Formula	Space group	System	Functional	Remark	Result
YCuAl$_{5}$	P4/mmm, #123	-	PBEsol	-	elastic stiffness constant C$_{33}$ 157.2 GPa; elastic stiffness constant C$_{44}$ 33.12 GPa; Hill-averaged Poisson ratio 0.269; v$_{L}$ (polycrystal) 6.153 km s⁻¹; S-wave velocity of the polycrystalline material 3.458 km s⁻¹; Θ$_{D}$ (elastic) 441.2 K
Ta$_{3}$Mo$_{2}$Rh	P4/mmm, #123	-	HSE06	-	computed band gap 0.0 eV
Ag2Zn	I4/mmm	-1.2% biaxial strain in the (100) plane	optB88-vdW	doubtful: the differences between the cells may be largely numerical noise or rounding	lowest optical phonon frequency at Γ (imaginary shown as negative) 79.54 cm⁻¹
MgY$_{2}$ScN	P4/mmm, #123	-	HISS	-	lowest optical phonon frequency at Γ (imaginary shown as negative) 118.5 cm⁻¹
MnNi$_{3}$S$_{4}$	P$\bar{4}$3m, #215	-1.5% biaxial strain in the (110) plane	LAK	-	mean density of states in a window of roughly ±0.2 eV centred on E$_{F}$ 0.566 states/eV per atom
LaBiO$_{2}$Se	P2$_{1}$/m, #11	-3% uniaxial strain along [001]	HSE06	-	computed direct gap E$_{g}$,dir 3.449 eV
Ta$_{4}$CP$_{2}$N	P$\bar{3}$m1, #164	on the lattice of V4CP2N	PBEsol	-	phonon resistivity ρ$_{ph}$ perpendicular to c at T = 300 K 27.87 uOhm cm; 300 K lattice-scattering resistivity along c 16.82 uOhm cm; e-ph coupling constant 0.887; electronic mean free path at T = 300 K 4.724 nm
delafossite PdCoO$_{2}$	R$\bar{3}$m, #166	+1.5% uniaxial strain along [0001]	PET-OMat-S (machine-learned potential)	-	atomic volume 11 A^3/atom
Cu$_{3}$AsSe$_{3}$S	R3m, #160	at 4 GPa	PBEsol	-	lowest optical phonon frequency at Γ (imaginary shown as negative) 48.08 cm⁻¹
InAl$_{4}$P$_{3}$As$_{2}$	R3m, #160	at 4.5 GPa	DD-r2SCANH	-	computed band gap 2.0 eV
CdHfN$_{2}$	I4$_{1}$/amd, #141	-	r²SCAN	-	lowest optical phonon frequency at Γ (imaginary shown as negative) -41.19 cm⁻¹
BiSbSe2Te	P21/m	-	BEEF-vdW	-	hole effective mass (harmonic mean over directions) 0.647 m₀; arithmetic mean of the Voigt and Reuss shear moduli 8.77 GPa; Young's modulus E in the Hill approximation 21.41 GPa; Hill-averaged Poisson ratio 0.221
TiPtSSe$_{3}$	Pm, #6	-	optB88-vdW	-	E$_{form}$ -0.8 eV per atom
Na$_{7}$LiS$_{4}$	Pm, #6	-	HSE06	-	mean nearest-neighbour (NN) distance of lithium for a coordination number of 3 2.592 Å; mean nearest-neighbour (NN) distance of sodium for a coordination number of 3 2.829 Å
BaGa$_{2}$Ge$_{2}$	I4/mmm, #139	-	PBEsol	without LO-TO splitting	maximum zone-center phonon frequency (no LO-TO splitting) 187 cm⁻¹
SrZn$_{2}$O$_{3}$	Immm, #71	-	r²SCAN	-	E$_{form}$ -2.1 eV per atom
C2HgN2	I-42d	at 0.5 GPa	HSE06+D3(BJ)	-	computed band gap 6.1 eV
CdSbAs	P3m1, #156	-	r2SCAN+D4	-	mean density of states in a window of roughly ±0.2 eV centred on E$_{F}$ 0.361 states/eV per atom; mean magnitude of the group velocity on the Fermi surface 8.417 10⁵ m/s
Mn2Ge2STe3	R3m	-	PBEsol+DMFT	not the ground state	maximum long-time d-shell magnetic moment in the paramagnetic phase 4.414 μB; largest instantaneous d-electron local moment 4.462 μB
ScCoIr$_{2}$B$_{2}$	Cccm, #66	+1% biaxial strain in the (010) plane	HSE06	-	energy relative to the unstrained structure 3.601 meV atom⁻¹; average in-plane stress (σ$_{xx}$ + σ$_{yy}$)/2 (tensile > 0) 4.652 GPa
PbTiF$_{6}$	Fm$\bar{3}$m, #225	-	PET-MAD-S 1.6 (machine-learned potential)	-	arithmetic mean of the Voigt and Reuss shear moduli 15.38 GPa; Young's modulus E in the Hill approximation 42.03 GPa; elastic stiffness constant C$_{11}$ 129.9 GPa; elastic stiffness constant C$_{12}$ 13.83 GPa; elastic stiffness constant C$_{44}$ 3.43 GPa; Hill-averaged Poisson ratio 0.367
Sr$_{2}$TiSnO$_{6}$	I4/m, #87	-	PBEsol+U+D3(BJ)-ATM	-	maximum zone-centre phonon frequency ω$_{max}$ of the modelled cell 801.0 cm⁻¹
TaW$_{2}$MoSi$_{8}$	Cmmm, #65	-	LDA	-	mean density of states in a window of roughly ±0.4 eV centred on E$_{F}$ 0.203 states/eV per atom
CaIrNiP2	I-4m2	-	MACE-MPA-0 (machine-learned potential)	-	E$_{form}$ -0.8 eV per atom
PbGe$_{2}$Te$_{3}$	Cm, #8	-1% biaxial strain in the (001) plane	r²SCAN	doubtful	relative permittivity ε$_{r}$ (electronic contribution, averaged over directions) 22.92; direction-averaged n(0) 4.788
TaW$_{2}$S$_{2}$Se$_{4}$	P3m1, #156	-	rVV10	without LO-TO splitting	maximum zone-center phonon frequency (no LO-TO splitting) 355 cm⁻¹
Li5PSe	P4/mmm	on the lattice of Li5PS	PBEsol	without LO-TO splitting	maximum zone-center phonon frequency (no LO-TO splitting) 495 cm⁻¹
gamma'-MoC	P6$_{3}$/mmc, #194	at 12 GPa	LDA	-	mean density of states in a window of roughly ±0.2 eV centred on E$_{F}$ 0.346 states/eV per atom
K2MgGeCl6	R-3	-	HSE06	-	E$_{form}$ -1.7 eV per atom
Sr$_{2}$Ag	Pnnm, #58	at 1 GPa	HSE06	-	atomic volume 43 A^3/atom
Ti$_{6}$Nb$_{2}$Pd$_{3}$Pt	I4mm, #107	-	optB88-vdW	-	mean density of states in a window of roughly ±0.4 eV centred on E$_{F}$ 1.249 states/eV per atom
W$_{3}$TiSe$_{4}$Te$_{4}$	Pmm2, #25	-	r2SCAN+rVV10	-	E$_{form}$ -0.5 eV per atom